Formula  Case  Method  Remark  Result
amorphous SiO$_2$ film surface with an areal OH density of 4.1/nm²  reaction [C4H7O2]* + MoO2Cl2 → Cl* + [C4H7O2]MoO2Cl at a full inhibitor layer of butanoic acid (bound by nPrCOOH + OH* → C4H7O2* + H2O; 3.4 per nm²), less one molecule per cell,, 1.45 nm² of surface per supercell  optB88-vdW//r2SCAN+rVV10  not checked against measurements; from a constrained structure, not a true saddle; one patch of a glass that a learned potential made; the slab has a lower form  transition-state energy relative to the separated reactants 0.65 eV; surface reaction barrier starting from the adsorbed state 1.49 eV
clean (0001) surface of ruthenium  reaction Ru(tmm)(CO)3 → C7H5O3Ru* + H* (by C-H scission; Ru(tmm)(CO)3 = tricarbonyl(trimethylenemethane)ruthenium) at a full inhibitor layer of methanesulfonic acid (bound by MeSO3H → CH3SO3* + ½ H2; 5.7 per nm²), less one molecule per cell,, 1.57 nm² of surface per supercell  r2SCAN+rVV10  not checked against measurements; the inhibitors move aside, over an unknown barrier  transition-state energy relative to the separated reactants 1.82 eV; surface reaction barrier starting from the adsorbed state 2.48 eV; change in transition-state energy on inhibition, inhibited minus uninhibited, most favourable site on each surface 5.46 eV; final-state energy with products adsorbed, relative to reactants at infinite separation 1.54 eV
amorphous Si3N4 with 4.3 NH2 and 4.3 NH per nm²  reaction N-[C6H12BO2]* + MoCl5 → N-MoCl4* + [C6H12BO2]Cl at a full inhibitor layer of pinacolborane (bound by HBpin + H* → BC6H12O2* + H2; 1.7 per nm²), less one molecule per cell,, 1.16 nm² cell  rev-vdW-DF2//r2SCAN+rVV10  not checked against measurements; its edge-sharing tetrahedra may be unusually reactive; one patch of a glass that a learned potential made; the slab has a lower form  transition-state energy relative to the separated reactants 1.67 eV; surface reaction barrier starting from the adsorbed state 3.13 eV; final-state energy with products adsorbed, relative to reactants at infinite separation -0.97 eV; overall energy change of reaction from isolated reactants to isolated products -0.58 eV